r2SCAN gives trigonal strontium metatantalate (P-31m) a Ta quadrupolar coupling constant CQ (absolute value) of 245 MHz, a highest pure quadrupole resonance frequency of tantalum of 52.5 MHz, a Vzz(O) of 0.68 ×10²¹ V/m², an asymmetry parameter η of the O EFG tensor of 0.22, an O quadrupolar coupling constant CQ (absolute value) of 0.422 MHz and a highest pure quadrupole resonance frequency of oxygen of 0.125 MHz.
r2SCAN gives tetragonal BaPdAlSi₂ (I-4m2) a Pd quadrupolar coupling constant CQ (absolute value) of 45.1 MHz, a highest pure quadrupole resonance frequency of palladium of 13.5 MHz, a Vzz(Al) of -1.35 ×10²¹ V/m², an asymmetry parameter η of the Al EFG tensor of 0.00, an Al quadrupolar coupling constant CQ (absolute value) of 4.79 MHz and a highest pure quadrupole resonance frequency of aluminum of 1.44 MHz.
r2SCAN gives rhombohedral EuSc(BO₃)₂ (R-3) a B quadrupolar coupling constant CQ (absolute value) of 2.68 MHz, a highest pure quadrupole resonance frequency of boron of 1.34 MHz, a Vzz(O) of -5.36 ×10²¹ V/m², an asymmetry parameter η of the O EFG tensor of 0.89, an O quadrupolar coupling constant CQ (absolute value) of 3.32 MHz and a highest pure quadrupole resonance frequency of oxygen of 0.894 MHz.
r2SCAN predicts that hexagonal LaScGe₃ (P6₃/mmc) has a Sc quadrupolar coupling constant CQ (absolute value) of 1.92 MHz, a highest pure quadrupole resonance frequency of scandium of 0.410 MHz, a Vzz(Ge) of -3.23 ×10²¹ V/m², an asymmetry parameter η of the Ge EFG tensor of 0.08, a Ge quadrupolar coupling constant CQ (absolute value) of 15.3 MHz and a highest pure quadrupole resonance frequency of germanium of 2.55 MHz.
r2SCAN+rVV10 predicts that monoclinic C₁₄H₁₂BrNO₂ (Pc) has a Br quadrupolar coupling constant CQ (absolute value) of 544 MHz and a highest pure quadrupole resonance frequency of bromine of 272 MHz.
r2SCAN predicts that rhombohedral La₃AsO₃ (R-3) has an As quadrupolar coupling constant CQ (absolute value) of 6.34 MHz, a highest pure quadrupole resonance frequency of arsenic of 3.17 MHz, a Vzz(O) of -1.49 ×10²¹ V/m², an asymmetry parameter η of the O EFG tensor of 0.61, an O quadrupolar coupling constant CQ (absolute value) of 0.923 MHz and a highest pure quadrupole resonance frequency of oxygen of 0.260 MHz.
r2SCAN+rVV10 gives orthorhombic MgGaBr₃ (Pnma) a Ga quadrupolar coupling constant CQ (absolute value) of 10.7 MHz and a highest pure quadrupole resonance frequency of gallium of 5.91 MHz.
r2SCAN predicts that rhombohedral LaNiZn₂ (R3m) has a Ni quadrupolar coupling constant CQ (absolute value) of 34.3 MHz and a highest pure quadrupole resonance frequency of nickel of 17.1 MHz.
r2SCAN+U predicts that CoMn3O8 (R-3m) has a Mn quadrupolar coupling constant CQ (absolute value) of 22.0 MHz and a highest pure quadrupole resonance frequency of manganese of 6.59 MHz.
r2SCAN predicts that tetragonal La₂MgIr₃Sb₄ (P-4m2) has a Mg quadrupolar coupling constant CQ (absolute value) of 2.46 MHz and a highest pure quadrupole resonance frequency of magnesium of 0.737 MHz.
r2SCAN gives tetragonal Pd₂Zn (I4/mmm) a Zn quadrupolar coupling constant CQ (absolute value) of 2.56 MHz and a highest pure quadrupole resonance frequency of zinc of 0.767 MHz.
r2SCAN predicts that tetragonal Zr₃Pd₄Bi₂Sb₂ (I-42m) has a Sb quadrupolar coupling constant CQ (absolute value) of 71.1 MHz and a highest pure quadrupole resonance frequency of antimony of 19.6 MHz.